Q: What does r2SCAN + SOC give for Ba2InSbSe5 in Cmc21 (remark: The undoped crystal's own electrons and holes change the coefficient by 10 μV/K or more up to 10¹⁸ per cm³ at 900 K, and the second set's often at heavier doping and lower temperature too. Those values hang on the gap, and on giving electrons and holes the same relaxation time. r2SCAN usually makes a gap too narrow. HSE06 gives these bands a gap of 1.45 eV)?
A: The σaa/τ at zero doping and T = 600 K is 0.00017 ×10¹⁸ per Ω m s, the σaa/τ at zero doping and T = 900 K is 0.014 ×10¹⁸ per Ω m s, the intrinsic b-axis conductivity normalised by the relaxation time τ at 600 K is 2.7e-05 ×10¹⁸ per Ω m s, the intrinsic b-axis conductivity normalised by the relaxation time τ at 900 K is 0.0013 ×10¹⁸ per Ω m s, the σcc/τ at zero doping and T = 600 K is 8.1e-05 ×10¹⁸ per Ω m s and the σcc/τ at zero doping and T = 900 K is 0.0051 ×10¹⁸ per Ω m s.

Task: estimate the r2SCAN+rVV10 result for UP2S7 in Fddd, orthorhombic (calculated at 300 K).
Answer: median heat-carrier speed in the least thermally conductive direction 1.1 km/s and median lifetime of the phonons responsible for heat conduction along the hardest heat-flow direction 22 ps

Q: What does DFT (r2SCAN) give for BaNd2PdO5 in P4/mbm, tetragonal?
A: The rms displacement of Ba along c at 298 K is 0.098 Å, the rms displacement of Ba perpendicular to c at 298 K is 0.092 Å, the rms displacement of Nd along c at 298 K is 0.070 Å, the rms displacement of Nd perpendicular to c at 298 K is 0.063 Å, the rms displacement of Pd along c at 298 K is 0.053 Å and the rms displacement of Pd perpendicular to c at 298 K is 0.065 Å.

Task: estimate the r2SCAN+rVV10 result for W2MoS6 in P3m1, trigonal.
Answer: nonpolar reference energy per atom above the polar state 91.0 meV per atom